First-principles data

r2SCAN + Landauer transport run on Si-terminated fluorite CoSi2(111) / about 5 Å of melt-quenched TaN / Si-terminated fluorite CoSi2(111) junction, lowest in energy of 3 small cells sampled, bottom-to-top listing, close-packed rows in parallel, both electrodes aligned (remark: this method missed its lab check on sharp joins of pure metals; a learned potential made the glass; the film has reacted with the leads) finished: specific resistance = 3.87 fΩ m², mean electron reflection probability = 76.1 %, Landauer conductance per area = 0.1967 ×10¹⁵ S/m²
r2SCAN on r2SCAN+rVV10 geometries run on bare a-InGaZnO4, Mo atom (bonded to 6 F, and to O of the surface) of intact adsorbed MoF6, areal coverage of 0.86 per square nanometer (remark: one small patch, and a learned potential made the glass; partly dissociated, with a bond stretched by over 18%; a bond of the surface opens) finished: Bader charge of Mo (ground state) = 3.07 e
B2GP-PLYP-D3(BJ)//ωB97X-D3(BJ) run on the gas-phase dissociative ionization e⁻ + CoBr(CO)3 → Co(CO)3 + Br⁺ + 2 e⁻ (remark: not checked against measurements; a ground state's spin is unsure; spin-contaminated) finished: thermochemical threshold energy at 0 K = 14.91 eV
r2SCAN+rVV10 on r2SCAN geometries run on Si(100)-2×1 fully covered by H-Si-Si-H dimers, recoil ejection of Si from the surface, kick along the outward normal to the Si atom, which has 4 Si-Si bonds to the surface and lies 2.61 Å below the highest atom, 1.18 nm² cell at 0 K (remark: the same calculation in r2SCAN missed its lab check on differences between elements' cohesive energies) finished: frozen-atom removal energy (to take neutral Si far away with every atom frozen) = 9.26 eV
r2SCAN run on Dy2O3 [Ia-3], interstitial B (remark: the spin is unsure; a lower state may be missing) finished: unpaired electrons (charge +3) = 0.0, unpaired electrons (charge +2) = 1, unpaired electrons (charge +1) = 0.0, unpaired electrons (charge 0) = 1, unpaired electrons (charge -1) = 0.0
LAK on r2SCAN geometries run on amorphous mixed oxide of indium, gallium and zinc in the atomic proportions 3:1:1, Zn atom (bonded to 4 O; 2.71 Å from the defect) at interstitial H (charge -1; as a hydroxyl; nearest metals Ga at 2.4 Å, Zn at 2.7 Å, Ga at 2.8 Å, Zn at 2.8 Å and Zn at 3.0 Å) (remark: such values missed their lab check; a learned potential made the glass; it may ionize in a larger cell; metals trap two of the electrons, and in HSE06 such forms are almost never as stable as charge +1; includes a lasting rearrangement of the glass) finished: quadrupole coupling C_Q of ⁶⁷Zn = -15.5 MHz
B2GP-PLYP-D3(BJ)//ωB97X-D3(BJ) run on gas-phase dissociation TaCpCl4 → TaCpCl3 + Cl (remark: not checked against measurements) finished: bond dissociation energy at 0 K = 3.45 eV
binary-encounter-Bethe (BEB) theory on Hartree-Fock orbitals with an ωB97M-V threshold run on gaseous AlHF, name: fluorohydridoaluminium (remark: not checked against measurements) finished: total electron-impact ionization cross section at 10 eV = 0.263 Å², total electron-impact ionization cross section at 12 eV = 0.568 Å², total electron-impact ionization cross section at 15 eV = 1.07 Å², total electron-impact ionization cross section at 20 eV = 2.01 Å², total electron-impact ionization cross section at 30 eV = 3.32 Å², total electron-impact ionization cross section at 50 eV = 4.22 Å²
r2SCAN+rVV10 run on a-C:H with a hydrogen content of 36 at.% (simulation cell C96H54), one HCl molecule, static geometry at the minimum-energy site of one simulation cell, centre 2.36 Å from the closest atom of the guest-free glass, closest contact H···H = 2.07 Å (remark: the glass is a bond-switching model; for the intact gas, which may also react with the glass) finished: Bader charge of the molecule = -0.02 e, bond length in the molecule = 1.299 Å, largest displacement of an atom of the glass = 0.23 Å, strain energy of the glass = 0.12 eV
HSE06 ΔSCF run on amorphous HfO2 on amorphous SiO2, Si atom (bonded to 4 O at 1.59 to 1.71 Å; 2.3 Å from the defect's centre; 1.8 Å into the amorphous SiO2 from the interface) at interstitial H (charge +1; 2.3 Å into the amorphous SiO2 from the interface) in a stack (remark: atoms' shifts narrowly missed their lab check; one small model of the interface; includes a wider rearrangement of the stack; atoms move off their sites; the frozen core made Si's shifts 12% too large in test molecules) finished: core-level Si 2p binding-energy shift (relative to the mean line inside the amorphous SiO2 without the defect) = 0.42 eV
ωB97M(2)//PBE0-D3(BJ) run on gas-phase reaction Zr(NHEt)(NMe2)3 → ZrH(NMe2)3 + HN=CHMe (remark: not checked against measurements) finished: reaction enthalpy at 298 K = 178.9 kJ/mol
harmonic transition-state theory on RPBE//rev-vdW-DF2 run on dissociation of adsorbed RuCl2(CO)2 into adsorbed RuCl(CO)2 and Cl on Ru(0001) finished: log10 of the forward rate constant in s⁻¹ (200 °C) = 11.8, log10 of the forward rate constant in s⁻¹ (300 °C) = 12.0, log10 of the forward rate constant in s⁻¹ (400 °C) = 12.1, log10 of the backward rate constant in s⁻¹ (300 °C, per site at unit coverages) = 11.0
transition-state theory with Eckart tunneling on PBE0-D3(BJ)//ωB97X-D3(BJ) run on gas-phase conversion of SiH2Cl2 to SiH3SiH2Cl via silylation by Si2H6 with release of SiH3Cl (remark: not checked against measurements) finished: log10 of the rate constant in cm³ molecule⁻¹ s⁻¹ (100 °C, high-pressure limit) = -43.8, log10 of the rate constant in cm³ molecule⁻¹ s⁻¹ (200 °C, high-pressure limit) = -37.6, log10 of the rate constant in cm³ molecule⁻¹ s⁻¹ (300 °C, high-pressure limit) = -33.5, log10 of the rate constant in cm³ molecule⁻¹ s⁻¹ (400 °C, high-pressure limit) = -30.6
ωB97M-V//r2SCAN+rVV10 run on CF2 on fluorinated m-HfO2(001) (7.6 bridging F/nm²), coverage 0.95 per nm², reacted: split into CF (on Hf and O) and F (on Hf), 1 C-F bond opened (remark: not checked against measurements; one of several forms of this termination; the surface is metastable, as it has a lower form; other products may be lower) finished: reactive adsorption energy from the gas (negative if exothermic) = -2.80 eV
r2SCAN run on niobium disilicide [P6_222], C substitutional on Si finished: relaxation volume (243-site supercell) = -7.1 Å³, distance from the defect atom to the nearest Si atom = 2.28 Å, displacement of the C defect atom from the center of its site = 0.22 Å, Bader charge of the C defect atom = -1.24 e
r2SCAN+rVV10 on rescaled rev-vdW-DF2 geometries run on Cu_Al in IrAl(110) (Al/Ir-terminated, site depth 2.2 Å) (remark: the same calculation in rev-vdW-DF2 missed its lab check on pure metals) finished: substitution energy (Cu taken from solid Cu, Al returned to solid Al) = 2.43 eV, segregation energy (from the like site 4.4 Å deep, negative if this site is favored) = 0.26 eV